HfZrSn2S8 (space group I-4m2) was studied in PET-MAD-S 1.6 (machine-learned potential) (remark: doubtful: the cell is unstable against strain in DFT), where its c44 equals 22.47 GPa, its Voigt-Reuss-Hill Poisson ratio ν_VRH equals 0.394, its speed of sound (longitudinal, polycrystalline) equals 4.955 km s⁻¹, its polycrystalline shear wave velocity equals 2.072 km s⁻¹ and its elastic Debye temperature θ_D equals 242.8 K.

Ta2Mo3 (space group P4/mmm) was studied in MACE-MPA-0 (machine-learned potential), where its c44 equals 62.56 GPa, its Voigt-Reuss-Hill Poisson ratio ν_VRH equals 0.357, its speed of sound (longitudinal, polycrystalline) equals 5.590 km s⁻¹, its polycrystalline shear wave velocity equals 2.637 km s⁻¹ and its elastic Debye temperature θ_D equals 346.2 K.

Ba2SrMg (space group P4/mmm, tetragonal) was studied in SevenNet-0 (machine-learned potential), where its c44 equals 6.57 GPa, its Voigt-Reuss-Hill Poisson ratio ν_VRH equals 0.308, its speed of sound (longitudinal, polycrystalline) equals 2.633 km s⁻¹, its polycrystalline shear wave velocity equals 1.386 km s⁻¹ and its elastic Debye temperature θ_D equals 124.7 K.

GaAl3BAs5 (space group R3m, rhombohedral) was studied in PET-OMAD-S+D3(BJ) (machine-learned potential), where its c44 equals 33.87 GPa, its Voigt-Reuss-Hill Poisson ratio ν_VRH equals 0.288, its calculated Vickers hardness (empirical relation) equals 5.967 GPa, its speed of sound (longitudinal, polycrystalline) equals 5.515 km s⁻¹, its polycrystalline shear wave velocity equals 3.011 km s⁻¹ and its elastic Debye temperature θ_D equals 365.7 K.

Ba2Ag2AsSb (space group P-6m2) was studied in PET-MAD-S 1.6+D3(BJ) (machine-learned potential), where its c44 equals 30.62 GPa, its Voigt-Reuss-Hill Poisson ratio ν_VRH equals 0.228, its speed of sound (longitudinal, polycrystalline) equals 3.722 km s⁻¹, its polycrystalline shear wave velocity equals 2.209 km s⁻¹ and its elastic Debye temperature θ_D equals 236.6 K.

CaScSe2 (space group R-3m, rhombohedral) was studied in PET-MAD-S 1.6 (machine-learned potential), where its c44 equals 53.94 GPa, its Voigt-Reuss-Hill Poisson ratio ν_VRH equals 0.254, its speed of sound (longitudinal, polycrystalline) equals 5.200 km s⁻¹, its polycrystalline shear wave velocity equals 2.988 km s⁻¹ and its elastic Debye temperature θ_D equals 348.1 K.

Y6NiGe2 (space group P-62m, hexagonal) was studied in MACE-MPA-0 (machine-learned potential), where its c44 equals 27.52 GPa, its maximum phonon frequency at Γ (simulation cell) equals 164.8 1/cm, its Voigt-Reuss-Hill Poisson ratio ν_VRH equals 0.333, its speed of sound (longitudinal, polycrystalline) equals 4.044 km s⁻¹, its polycrystalline shear wave velocity equals 2.026 km s⁻¹ and its elastic Debye temperature θ_D equals 231.4 K.

Within Stillinger-Weber (force field), Cd2HgSSe2 (space group I-4m2, tetragonal) is found to have a c44 of 33.23 GPa, a Voigt-Reuss-Hill Poisson ratio ν_VRH of 0.276, a speed of sound (longitudinal, polycrystalline) of 3.855 km s⁻¹, a polycrystalline shear wave velocity of 2.146 km s⁻¹ and an elastic Debye temperature θ_D of 237.5 K.

Within PET-OMat-S (machine-learned potential), SrNiGa3 (space group I4mm, tetragonal) is found to have a c44 of 30.90 GPa and a Voigt-Reuss-Hill Poisson ratio ν_VRH of 0.306.

Sb2ScAlO6 (space group R3m) was studied in DFT (r2SCAN), where its c44 equals 27.84 GPa, its E_mix (ref. SbAlO3 and SbScO3, both R3m) equals 14.85 meV atom⁻¹, its Voigt-Reuss-Hill Poisson ratio ν_VRH equals 0.308, its speed of sound (longitudinal, polycrystalline) equals 5.538 km s⁻¹, its polycrystalline shear wave velocity equals 2.917 km s⁻¹ and its elastic Debye temperature θ_D equals 412.7 K.

Within PET-OMat-S (machine-learned potential), Zr2Ti2CrN5 (space group I4mm, tetragonal) (remark: not the ground state) is found to have a c44 of 96.63 GPa, a Voigt-Reuss-Hill Poisson ratio ν_VRH of 0.264, a speed of sound (longitudinal, polycrystalline) of 8.000 km s⁻¹, a polycrystalline shear wave velocity of 4.528 km s⁻¹ and an elastic Debye temperature θ_D of 680.9 K.

ZrNiGe (space group P63mc) was studied in PET-OMat-S (machine-learned potential), where its c44 equals 97.14 GPa, its Voigt-Reuss-Hill Poisson ratio ν_VRH equals 0.255, its speed of sound (longitudinal, polycrystalline) equals 5.694 km s⁻¹, its polycrystalline shear wave velocity equals 3.264 km s⁻¹ and its elastic Debye temperature θ_D equals 427.7 K.

Within PET-OMat-S (machine-learned potential), CoPtNiSi3 (space group R3m, rhombohedral) is found to have a c44 of 47.04 GPa, a Voigt-Reuss-Hill Poisson ratio ν_VRH of 0.444, a speed of sound (longitudinal, polycrystalline) of 4.651 km s⁻¹, a polycrystalline shear wave velocity of 1.476 km s⁻¹ and an elastic Debye temperature θ_D of 208.1 K.

Zr6CN2 (space group P-31m) was studied in MACE-MPA-0 (machine-learned potential) (remark: doubtful: the cell is unstable against strain in DFT), where its c44 equals 45.06 GPa, its Voigt-Reuss-Hill Poisson ratio ν_VRH equals 0.284, its speed of sound (longitudinal, polycrystalline) equals 5.811 km s⁻¹, its polycrystalline shear wave velocity equals 3.192 km s⁻¹ and its elastic Debye temperature θ_D equals 414.9 K.

Ir2AuSi2 (space group I4/mmm, tetragonal) was studied in PET-OMAD-S (machine-learned potential), where its c44 equals 98.53 GPa, its Voigt-Reuss-Hill Poisson ratio ν_VRH equals 0.331, its speed of sound (longitudinal, polycrystalline) equals 4.668 km s⁻¹, its polycrystalline shear wave velocity equals 2.347 km s⁻¹ and its elastic Debye temperature θ_D equals 317.6 K.

Ti4SnTe8 (space group F-43m, cubic) was studied in DFT (PBEsol), where its c44 equals 29.56 GPa, its maximum local spin moment equals 0.455 μ_B, its Voigt-Reuss-Hill Poisson ratio ν_VRH equals 0.270, its speed of sound (longitudinal, polycrystalline) equals 3.611 km s⁻¹, its polycrystalline shear wave velocity equals 2.026 km s⁻¹ and its elastic Debye temperature θ_D equals 222.9 K.

Within PET-OMAD-S (machine-learned potential), Ag2PdSn (space group P-6m2, hexagonal) is found to have a c44 of 12.23 GPa and a Voigt-Reuss-Hill Poisson ratio ν_VRH of 0.417.

Within DFT (PBEsol), Ni8N (space group Fm-3m, cubic) is found to have a c44 of 91.98 GPa, a maximum local spin moment of 0.622 μ_B, a Voigt-Reuss-Hill Poisson ratio ν_VRH of 0.349, a speed of sound (longitudinal, polycrystalline) of 6.121 km s⁻¹, a polycrystalline shear wave velocity of 2.950 km s⁻¹ and an elastic Debye temperature θ_D of 458.1 K.

Within PET-OMat-S+D3(BJ) (machine-learned potential), Hf4TeS3H4Br4 (space group R3m, rhombohedral) is found to have a c44 of 3.30 GPa, a maximum phonon frequency at Γ (simulation cell) of 1389 1/cm, an E_mix (ref. HfSHBr and HfTeHBr, both R3m) of 4.471 meV atom⁻¹ and a Voigt-Reuss-Hill Poisson ratio ν_VRH of 0.291.

Rb2KCu3As2 (space group R-3m, rhombohedral) was studied in hybrid DFT (HSE06), where its c44 equals 10.71 GPa, its Voigt-Reuss-Hill Poisson ratio ν_VRH equals 0.350, its speed of sound (longitudinal, polycrystalline) equals 2.876 km s⁻¹, its polycrystalline shear wave velocity equals 1.381 km s⁻¹ and its elastic Debye temperature θ_D equals 153.6 K.

MgYNi2Ga2 (space group P-3m1, trigonal) was studied in SevenNet-l3i5 (machine-learned potential), where its c44 equals 26.89 GPa, its Voigt-Reuss-Hill Poisson ratio ν_VRH equals 0.359, its speed of sound (longitudinal, polycrystalline) equals 4.803 km s⁻¹, its polycrystalline shear wave velocity equals 2.255 km s⁻¹ and its elastic Debye temperature θ_D equals 294.7 K.

Within PET-OMat-S (machine-learned potential), Nb2FeGa3 (space group P63/mmc) is found to have a c44 of 104.5 GPa, a Voigt-Reuss-Hill Poisson ratio ν_VRH of 0.249, a speed of sound (longitudinal, polycrystalline) of 5.602 km s⁻¹, a polycrystalline shear wave velocity of 3.238 km s⁻¹ and an elastic Debye temperature θ_D of 434.4 K.

Within PET-OMat-S (machine-learned potential), V2Fe3Al (space group P4/mmm, tetragonal) is found to have a c44 of 98.54 GPa, a Voigt-Reuss-Hill Poisson ratio ν_VRH of 0.287, a speed of sound (longitudinal, polycrystalline) of 6.653 km s⁻¹, a polycrystalline shear wave velocity of 3.635 km s⁻¹ and an elastic Debye temperature θ_D of 530.5 K.

SrNi4Cu8 (space group I4/mmm, tetragonal) was studied in PET-OMat-S (machine-learned potential), where its c44 equals 37.39 GPa and its Voigt-Reuss-Hill Poisson ratio ν_VRH equals 0.329.

BaMgZnGa2 (space group I-4m2) was studied in MACE-MPA-0 (machine-learned potential), where its c44 equals 31.54 GPa and its Voigt-Reuss-Hill Poisson ratio ν_VRH equals 0.247.

Within PET-OMat-S (machine-learned potential), PtPdNi2Si2 (space group P4mm) is found to have a c44 of 63.10 GPa, a Voigt-Reuss-Hill Poisson ratio ν_VRH of 0.353, a speed of sound (longitudinal, polycrystalline) of 5.220 km s⁻¹, a polycrystalline shear wave velocity of 2.485 km s⁻¹ and an elastic Debye temperature θ_D of 355.3 K.

Within MACE-MPA-0 (machine-learned potential), Ca4Pt3 (space group R-3m, rhombohedral) is found to have a c44 of 29.81 GPa, a Voigt-Reuss-Hill Poisson ratio ν_VRH of 0.296, a speed of sound (longitudinal, polycrystalline) of 3.557 km s⁻¹, a polycrystalline shear wave velocity of 1.915 km s⁻¹ and an elastic Debye temperature θ_D of 220.1 K.

Zr5Ga3 (space group I4/mcm, tetragonal) was studied in PET-OMAD-S (machine-learned potential), where its c44 equals 22.93 GPa, its Voigt-Reuss-Hill Poisson ratio ν_VRH equals 0.327, its speed of sound (longitudinal, polycrystalline) equals 4.693 km s⁻¹, its polycrystalline shear wave velocity equals 2.377 km s⁻¹ and its elastic Debye temperature θ_D equals 295.6 K.

Within SevenNet-l3i5 (machine-learned potential), VFe4Pt5 (space group P4/mmm, tetragonal) is found to have a c44 of 74.77 GPa, a Voigt-Reuss-Hill Poisson ratio ν_VRH of 0.367, a speed of sound (longitudinal, polycrystalline) of 4.566 km s⁻¹, a polycrystalline shear wave velocity of 2.094 km s⁻¹ and an elastic Debye temperature θ_D of 291.3 K.

Fe2CoNi2 (space group R-3m, rhombohedral) was studied in EAM (force field), where its c44 equals 47.31 GPa, its Voigt-Reuss-Hill Poisson ratio ν_VRH equals 0.342, its speed of sound (longitudinal, polycrystalline) equals 5.119 km s⁻¹, its polycrystalline shear wave velocity equals 2.511 km s⁻¹ and its elastic Debye temperature θ_D equals 375.6 K.

Cr4Fe5 (space group I4/mmm, tetragonal) was studied in MEAM (force field), where its c44 equals 101.6 GPa, its Voigt-Reuss-Hill Poisson ratio ν_VRH equals 0.294, its speed of sound (longitudinal, polycrystalline) equals 6.235 km s⁻¹, its polycrystalline shear wave velocity equals 3.366 km s⁻¹ and its elastic Debye temperature θ_D equals 491.0 K.

CaRhSb2 (space group R3m, rhombohedral) was studied in PET-OMat-S (machine-learned potential), where its c44 equals 28.81 GPa, its Voigt-Reuss-Hill Poisson ratio ν_VRH equals 0.374, its speed of sound (longitudinal, polycrystalline) equals 3.694 km s⁻¹, its polycrystalline shear wave velocity equals 1.658 km s⁻¹ and its elastic Debye temperature θ_D equals 190.7 K.